compound, space group, system, method, remark, result
cubic NbMnRhAl, "F-43m, no. 216", -, GGA-PBEsol, -, energy of formation -0.50 eV per atom
monoclinic CsNaLiSb, "P21/m, no. 11", -, PET-MAD-S 1.6+D3(BJ) (machine-learned potential), -, volume 36.4 Å³ per atom
tetragonal MgMnCoPt, "P-42m, no. 111", "ε_biax = +2% in the (100) plane, all other strains zero", r²SCAN+rVV10, -, net moment 1.33 μB per atom
Ga4Se3S, P63mc, at 3 GPa, r²SCAN+D3(BJ), -, volume 22.0 Å³ per atom
monoclinic Ti2W3Ni, "C2, no. 5", at 8 gigapascals, r²SCAN, -, theoretical band gap 0.00 eV
orthorhombic Rb8AgAuBr6, "Immm, no. 71", -, SG4, doubtful: it includes the strain energy of another functional's geometry, energy of formation -1.26 eV per atom
monoclinic C2H4N2Se2, "P21/c, no. 14", at 2 gigapascals, r²SCAN+D3(BJ), -, hole mass (harmonic mean over directions) 1.737 m_e
CdTe, P42/mnm, +3.38% shear strain between [001] and [110], bond-order (force field), -, energy relative to the unstrained cell 1.491 meV/atom; shear stress 0.387 GPa